Calculated properties

- WMo₄N₅ (space group P6̄m2, no. 187), Va_Mo⁰ (site 1 of 2), supercell of 40 atoms: r2SCAN (remark: doubtful: the cells may differ in a second way, such as a distortion that only some of them made, so their differences needn't come from the stated change) density of states within about 0.4 eV of the Fermi level 0.431 states/eV per atom
- Pd5Ge (space group C2/m): SOGGA density of states within about 0.4 eV of the Fermi level 0.773 states/eV per atom
- PtSnNb₂S₈ (space group Pm, no. 6): HSEsol density of states within about 0.4 eV of the Fermi level 0.236 states/eV per atom
- Y₂Cu₃InGa₄ (space group C222, no. 21): r2SCAN density of states within about 0.4 eV of the Fermi level 0.337 states/eV per atom
- In₄HgSe₃ (space group Pmn2₁, no. 31): PBEsol density of states within about 0.4 eV of the Fermi level 0.097 states/eV per atom
- TiCo₃Al₂ (space group P4/mmm, no. 123): PBEsol density of states within about 0.4 eV of the Fermi level 0.637 states/eV per atom, spin polarisation near the Fermi level 7.40 %, largest spin moment on one atom 0.364 μB
- SrPd2GaSi (space group P4/nmm), In substituting for Si, 1 in 8: HSE06 density of states within about 0.4 eV of the Fermi level 0.435 states/eV per atom
- δ-AuSn (space group P63/mmc), Pd substituting for Au, 1 in 16: SG4 density of states within about 0.4 eV of the Fermi level 0.344 states/eV per atom
- SrAg₇Zn₅ (space group C2, no. 5): HSEsol density of states within about 0.4 eV of the Fermi level 0.295 states/eV per atom
- ZrMo₂N₃ (space group P6₃/mcm, no. 193), Va_Mo⁰, supercell of 36 atoms: SCAN+rVV10 density of states within about 0.4 eV of the Fermi level 0.377 states/eV per atom
- MnCr₂GeS₆ (space group R3, no. 146), Se_S (site 2 of 2), on 1 of 18 sublattice sites: r2SCAN density of states within about 0.4 eV of the Fermi level 0.219 states/eV per atom, spin polarisation near the Fermi level 40.97 %, net spin moment of the cell 32.94 μB, largest spin moment on one atom 4.347 μB
- MgAu₈Ga₂ (space group P1̄, no. 2): LDA density of states within about 0.4 eV of the Fermi level 0.263 states/eV per atom
- cubic Laves phase NbCo₂, Sb_Co, with 25% antimony: PBEsol density of states within about 0.4 eV of the Fermi level 1.290 states/eV per atom
- SrMgAg (space group Pnma, no. 62): vdW-DF-cx density of states within about 0.4 eV of the Fermi level 0.570 states/eV per atom
- Pd₃NiSe₈ (space group C2/m, no. 12): r2SCAN density of states within about 0.4 eV of the Fermi level 0.393 states/eV per atom
- BaSr₂Mg (space group C2/m, no. 12), Ag_Mg, on 1 of 8 sublattice sites: r2SCAN density of states within about 0.4 eV of the Fermi level 1.060 states/eV per atom
- InGa₂Sn (space group P4/nmm, no. 129): HSE06 (remark: doubtful) density of states within about 0.4 eV of the Fermi level 0.460 states/eV per atom
- Pd9Cu2Bi (space group P4/mmm), neutral Pd vacancy (site 3 of 4), 24-atom cell: v2-sregTM density of states within about 0.4 eV of the Fermi level 0.846 states/eV per atom
- In2Sb2SeTe5 (space group Cm): r2SCAN (remark: doubtful: the average over energy may be far from the value at the Fermi level itself, and can even change the other way) density of states within about 0.4 eV of the Fermi level 0.146 states/eV per atom
- Hf2CrMn3 (space group R-3m), Ti substituting for Mn, 1 in 12: r2SCAN (remark: doubtful) density of states within about 0.4 eV of the Fermi level 0.708 states/eV per atom, spin polarisation near the Fermi level -3.18 %, net spin moment of the cell 12.38 μB, largest spin moment on one atom 2.933 μB
- LaZr7Si4 (space group C2), middle pair: HSE06 density of states within about 0.4 eV of the Fermi level 0.508 states/eV per atom
- CaCo3V4O12 (space group Im-3), neutral Co-on-V antisite, 40-atom cell: r2SCAN (remark: doubtful) density of states within about 0.4 eV of the Fermi level 0.338 states/eV per atom, spin polarisation near the Fermi level 97.30 %, net spin moment of the cell 24 μB, largest spin moment on one atom 2.435 μB
- La₁₄YAl (space group P4/mmm, no. 123): HSE12s density of states within about 0.4 eV of the Fermi level 1.242 states/eV per atom
- ScFe₂CP (space group Cmcm, no. 63), Va_Fe⁰, supercell of 30 atoms: LDA density of states within about 0.4 eV of the Fermi level 0.606 states/eV per atom
- Ge₂Si₃C₂ (space group R3m, no. 160): PBEsol (remark: doubtful: it relaxed to a cell whose proportions differ from the given one's by over 8%) density of states within about 0.4 eV of the Fermi level 0.179 states/eV per atom
- Ni4AgAl5 (space group P4/mmm), neutral Ni-on-Ag antisite, 40-atom cell: MS0 density of states within about 0.4 eV of the Fermi level 0.365 states/eV per atom
- TaRh (space group P4/nmm), neutral O interstitial, 32-atom cell: r2SCAN density of states within about 0.4 eV of the Fermi level 0.767 states/eV per atom
- Ti₂PtAl₃ (space group Cmmm, no. 65), Va_Al⁰ (next to 4 Al, 4 Pt and 4 Ti), supercell of 36 atoms: r²SCAN+SOC density of states within about 0.4 eV of the Fermi level 0.609 states/eV per atom
- Co2HfSi2 (space group I4/mmm): BLYP density of states within about 0.4 eV of the Fermi level 0.552 states/eV per atom
- MgZnGa (space group C2/m, no. 12): PBEsol density of states within about 0.4 eV of the Fermi level 0.304 states/eV per atom
- Pd₅Au₂Ag (space group Pbam, no. 55), Va_Au⁰, supercell of 32 atoms: r2SCAN density of states within about 0.4 eV of the Fermi level 1.007 states/eV per atom
- Ti₄CoAl₃ (space group Cm, no. 8), Pt_Co, on 1 of 5 sublattice sites: vdW-DF-C09 density of states within about 0.4 eV of the Fermi level 0.948 states/eV per atom